Q: What does r2SCAN+D3(BJ) give for TiZrI8 (C2)?
A: The calculated electronic band gap is 1.31 eV.

Q: What does PET-MAD-S 1.6+D3(BJ) (machine-learned potential) give for W2GaCuO8 (P2) (remark: without LO-TO splitting)?
A: The highest Γ-point phonon frequency is 830 cm-1.

Task: estimate the PET-OMat-S (machine-learned potential) result for SnZn2GeN4 (Pc).
Answer: modulus of rigidity (Hill average) 76.60 GPa, E_VRH 194.8 GPa, VRH Poisson's ratio 0.271, polycrystalline longitudinal sound velocity 6.319 km s⁻¹, transverse elastic wave velocity in the polycrystal 3.539 km s⁻¹ and elastic Debye temperature θD 500.9 K

Q: What does PBE give for CdRbF3 (Pm-3m) (remark: doubtful)?
A: The direction-averaged hole mass mh (harmonic mean) is 1.102 m₀.

Q: What does PBE give for Al2GaScN4 (P-42m) (+0.8% biaxial strain in the (001) plane)?
A: The calculated smallest direct gap is 3.092 eV.

Task: estimate the rev-vdW-DF2 result for MoWS3Se (P3m1) (+2% biaxial strain in the (0001) plane, other dimensions held).
Answer: calculated smallest direct gap 1.343 eV

Q: What does r2SCAN+rVV10 give for HfSn2SiO8 (Cmm2) (-2.25% uniaxial strain along [010], other dimensions held)?
A: The direction-averaged hole mass mh (harmonic mean) is 1.644 m₀.

Task: estimate the HSE06@PBE result for a sheet of SnZrS4 (+0.8% uniaxial strain in its plane, at right angles to a shortest lattice vector).
Answer: calculated smallest direct gap 1.821 eV

Q: What does PBEsol give for In3Au3N2Sb2 (P4mm) (on the lattice of Au3In3N2Bi2)?
A: The ⟨dNN⟩ is 2.390 Å and the Sb-site bond distance averaged over the first neighbor shell is 3.392 Å.

Q: What does Stillinger-Weber (force field) give for HgCd6Te7 (R3m) (+3% uniaxial strain along [0001])?
A: The ΔE vs. the undeformed cell is 5.419 meV/atom and the σ (uniaxial, tension positive) is 1.722 GPa.

As measured, unstrained PbS (halite, Fm-3m) has a hole mass of 0.1 m_e (density-of-states).
Q: What does GLLB-SC give for galena (PbS) (Fm-3m) (+0.8% uniaxial strain along [001])?
A: The direction-averaged hole mass mh (harmonic mean) is 0.175 m₀.

Task: estimate the TPSS result for PtNbSe2Te2 (Pm).
Answer: average DOS within approximately ±0.2 eV of the Fermi level 0.611 states/eV per atom

Q: What does PBE give for Ni5Pt (Cmmm) (spins alternating (100) planes) (remark: doubtful: the run may have ended in a false, metastable or unconverged electronic or spin state)?
A: The average DOS within approximately ±0.4 eV of the Fermi level is 1.879 states/eV per atom, the maximum local spin moment is 0.617 Bohr magnetons and the total energy relative to the FM-initialised calculation is 48.11 meV per Ni atom.

Q: What does PBE give for Sn3SiC4 (P-43m)?
A: The average volume per atom is 14.7 Å³ per atom.

Task: estimate the LDA result for SnMn (P213).
Answer: average DOS within approximately ±0.2 eV of the Fermi level 0.626 states/eV per atom, electron spin polarization in an energy window around EF -26.50 % and maximum local spin moment 2.744 Bohr magnetons

Task: estimate the non-SCC DFTB (tight binding) result for SiO2 (Pna21) (+1.5% shear strain between [100] and [010]).
Answer: ΔE vs. the undeformed cell 0.255 meV/atom and τ_shear 0.398 GPa